DFT results

| compound | symmetry | system | method | remark | result |
|---|---|---|---|---|---|
| Si–N bond cleavage by HF₂⁻ at Si(OH)₂-NH in the Si(OH)₂NH(SiH₂NH)₂ ring (silicon nitride cluster model) in aqueous solution | - | plus 3 explicit H2O, etchant conc. 1 M, proceeding associatively | ωB97M-V/SMD//B3LYP-D4 | this method missed its lab check | reactant-complex free energy at 25 °C, referenced to the free reactants 14.3 kJ/mol; free energy of the Si–F bond-forming transition state TS1 relative to the isolated reactants at 25 °C 57.5 kJ/mol; Gibbs free energy of the intermediate (adduct) relative to the separated reactants at 25 °C 3.0 kJ/mol; relative free energy of TS2 at 25 °C (Si-N cleavage, separated reactants taken as zero) 4.4 kJ/mol; G(product complex) − G(separated reactants) at 25 °C -39.3 kJ/mol |
| Si(100)-(2×1):Br with one Br on each dimer atom | - | etch step (*Si)2(*SiBr)SiBr + H(g) → Si-H-Si, with the radical bridging the two atoms whose bond has parted (H• breaking the Si-Si back bond), lateral cell area of 1.18 nm² | HSE06-D3(BJ)//r²SCAN+rVV10 | this method missed its lab check on barriers; semilocal DFT tends to lower or remove radicals' barriers; the saddle covers only a later part of the step | activation barrier from the start of the path 0.18 eV; transition-state energy vs. reactants at infinite separation -0.38 eV |
| amorphous In-Zn oxide (In:Zn = 1:5) | - | Zn atom (neighbours O at 1.95, 1.98, 1.99 and 2.00 Å; nearest metal Zn at 2.77 Å; 3.06 Å from the defect) at interstitial H (charge 0; as H on metal; nearest metals Zn at 1.7 Å, Zn at 1.7 Å, Zn at 2.5 Å, Zn at 2.9 Å and Zn at 3.0 Å) | r2SCAN meta-GGA | a learned potential made the glass; the structure isn't a minimum in HSE06; this form is never the stable one in HSE06 | s contribution to the local spin moment in the PAW sphere -0.001 electrons; α minus β p-electron population in the atom's PAW sphere -0.002 electrons; d contribution to the atomic spin moment inside the PAW sphere 0.005 electrons |
| Hf₃AlN | Cmcm | at the r2SCAN equilibrium geometry, lattice constants ordered a < c < b | PBEsol + Boltzmann transport with a constant mean free path | the same calculation in r2SCAN missed its lab check; so anisotropic that a polycrystal's value can lie far from the mean | nH(295 K) from the magnitude of the mean Hall coefficient 2.07 ×10²² cm⁻³; carrier Hall mobility normalised to a mean free path of 1 nm at 295 K 1.99 cm²/Vs |
| elementary step cyclo[C(CH₂CH₃)CH₂CH₂CH₂CH₂CH₂]* → cyclo[C(CH₂CH₃)CH₂CH₂CH₂CH₂CH]* + H* on the Mo(110) surface | - | - | optB88-vdW//rev-vdW-DF2 | the same calculation in rev-vdW-DF2 missed its lab check | intrinsic activation energy of the surface step, from the adsorbed reactant 0.21 eV |
| decomposition of adsorbed Co(CH₂CHCH₂)(CO) to adsorbed Co(CO) and adsorbed CH₂CHCH₂ on Al/Co-terminated CoAl(110) | - | - | harmonic transition-state theory on r²SCAN+rVV10//rev-vdW-DF2 | the same calculation in rev-vdW-DF2 missed its lab check on barriers; the energy of spin polarization is rev-vdW-DF2's; a structure isn't fully relaxed; may be too high, as its change with spin is borrowed; the slab's lower magnetic state isn't used | log10 of the reverse rate coefficient in s⁻¹ per surface site at 300 °C, for unit coverages of the reacting species 6.6 |
| bimolecular gas-phase exchange MoO₂F₂ + AlH₃ → MoH(O)₂F + AlH₂F | - | - | transition-state theory with Eckart tunneling on ωB97M-V//ωB97X-D3(BJ) | not checked against measurements; in ωB97M-V at 300 °C it's limited by collisions, so only an upper bound; overstated, as the saddle lies below the reactants; the pair may be trapped as a complex; a second search found a slower path, over a saddle | log₁₀ of the rate coefficient in cm³ molecule⁻¹ s⁻¹ at 100 °C in the high-pressure limit -9.4; log₁₀ of the rate coefficient in cm³ molecule⁻¹ s⁻¹ at 200 °C in the high-pressure limit -9.3; log₁₀ of the rate coefficient in cm³ molecule⁻¹ s⁻¹ at 300 °C in the high-pressure limit -9.3; log₁₀ of the rate coefficient in cm³ molecule⁻¹ s⁻¹ at 400 °C in the high-pressure limit -9.2 |
| Ir on Ta's site in amorphous TaC | - | mean over sites | RPBE on r²SCAN geometries | not checked against measurements; a learned potential made the glass; some hops differ from the host atom's; some hops don't start from their lowest state; sites were chosen for an easy hop of the host's atom | binding energy of the solute–V_Ta pair at neighbouring sites (positive = bound) -0.17 eV; difference in vacancy-mediated diffusion activation energy from Ta self-diffusion, taken as barrier difference less vacancy binding energy -0.57 eV |